DFT results

Al solute at the Σ11 (332)/[1-10] symmetrical tilt grain boundary of bcc Mo, one impurity atom per 0.93 nm² / r²SCAN (remark: not checked against measurements) / solute segregation energy at the fracture surface, lowest-energy site of both surfaces, relative to a substitutional site in bulk Mo (negative means attraction to the surface) -0.86 eV